{"compound": "indiffusion of atomic fluorine at the cobalt/silicon-terminated CoSi(100) surface", "system": "4 F adatoms per cell (5.1 per nm²), the least tightly bound one going from its lowest-energy adsorbed state to its lowest-energy absorbed state up to 2.15 Å deep, the rest staying on the surface", "method": "rev-vdW-DF2 + harmonic transition-state theory", "remark": "not checked against measurements; the saddle leads to a state with another adatom moved", "log₁₀(k/s⁻¹) at 200 °C": -36.1, "log₁₀(k/s⁻¹) at 300 °C": -27.7, "log₁₀(k/s⁻¹) at 400 °C": -21.8}
{"compound": "WC-type tantalum nitride", "system": "nickel dopant on a tantalum site", "method": "DFT-r2SCAN", "remark": "not checked against measurements", "lowest eigenvalue of the elastic dipole tensor (positive for lattice expansion) [eV]": -11.8, "second-largest principal component of the elastic dipole tensor (positive if the defect expands the lattice) [eV]": -2.8, "elastic dipole tensor, max. principal value (> 0 for expansion) [eV]": -2.8}
{"compound": "diffusion of N along the Σ3 (111) symmetric tilt grain boundary with a [11̄0] tilt axis in bcc Ta", "method": "DFT-PBEsol", "remark": "the same calculation in r2SCAN missed its lab check", "relative stability of substitutional N (energy above the lowest-energy N state there) [eV]": 0.96, "relative energy of interstitial N, referenced to the most stable N state there [eV]": 0.00}
{"compound": "ZrSi₂ (zirconium disilicide)", "space_group": "Cmcm", "system": "germanium dopant on a silicon site, energetically preferred site among the inequivalent ones", "method": "PBEsol on r2SCAN geometries", "remark": "not checked against measurements", "defect formation energy of dissolved Ge, chemical potentials fixed by bulk Ge and bulk Si [eV]": 0.11}
{"compound": "low-density amorphous InGaZnO₄ (mass density 5.24 g/cm³) containing an O_i defect", "method": "DFT-HSE06", "remark": "a learned potential made the glass; not checked against measurements; it may sooner change its charge at most sites; a lower hop is often missed", "standard deviation over sites of the lowest single-hop barrier (charge 0, the O-O bond passes to another pair of O) [eV]": 0.28}
{"compound": "monoclinic hafnia", "system": "silicon–hydrogen defect pair (Si_Hf–Hᵢ), M_tot = 1 μ_B at q = 0, M_tot = 0 μ_B at q = -1", "method": "HISS", "remark": "one charge is never the lowest (negative U); such values missed their lab check", "structural relaxation energy of the q = 0 state from the atomic positions of the q = -1 state [eV]": 2.55, "structural relaxation energy of the q = -1 state from the atomic positions of the q = 0 state [eV]": 3.05}
{"compound": "Ni₂Si (dinickel silicide)", "space_group": "Pnma", "system": "iron dopant on a silicon site", "method": "RPBE on r2SCAN geometries", "remark": "not checked against measurements", "defect formation energy of dissolved Fe, chemical potentials fixed by bulk Fe and bulk Si [eV]": 1.56}
{"compound": "B interface diffusion at the Rh(111) ∥ TaN(0001) CSL interface (WC-type TaN, N termination)", "system": "commensurate 16:13 interface supercell, rotated 13.9°, TaN strained 1.5%/1.5%", "method": "RPBE", "remark": "the same calculation in r2SCAN missed its lab check; an idealized interface", "E_m of interstitial B along [1̄01] [eV]": 1.47, "E_m of interstitial B along [12̄1] [eV]": 1.47}
{"compound": "In₂O₃ in the amorphous phase", "system": "O atom (bonded to 4 In at 2.14 to 2.41 Å), no defects, quench #6", "method": "DFT-r2SCAN", "remark": "such values missed their lab check; a learned potential made the glass", "¹⁷O quadrupole coupling constant (C_Q) [MHz]": -3.90, "asymmetry parameter η of the electric field gradient tensor": 0.22}
{"compound": "ordered Hf₀.₅Zr₀.₅O₂", "space_group": "P1̄", "system": "fluorine interstitial, ordered alloy, elemental reference states for all atomic chemical potentials", "method": "DFT-HSE06", "remark": "a lower state may be missing; the guest may have taken a host atom's site; not checked against measurements", "formation energy at the VBM for charge state +3 [eV]": -3.74}
{"compound": "NbAl₃ (niobium trialuminide)", "space_group": "I4/mmm", "system": "palladium diffusion via vacancies, substitutional on the Al site, paired with V_Al", "method": "PBEsol on r2SCAN geometries", "remark": "not checked against measurements", "solute–vacancy binding energy (positive = attractive) [eV]": -0.23}
{"compound": "anatase TiO₂ co-doped with 1 Ga and 1 Sb on Ti sites per 16 formula units", "system": "lowest-energy configuration found, zero stress, space group Pm, axes of the ideal anatase cell with a ≤ b", "method": "DFT (LDA)", "remark": "not checked against measurements", "lattice parameter a [Å]": 3.746, "b-axis lattice constant [Å]": 3.757, "lattice parameter c [Å]": 9.527, "V per formula unit [Å³]": 33.52, "largest departure of a unit-cell angle from 90° [deg]": 0.1}